Simulation summary

When NaAuF4 in I4/mcm is calculated with r2SCAN+D3(BJ), the E_form is -1.92 eV atom⁻¹.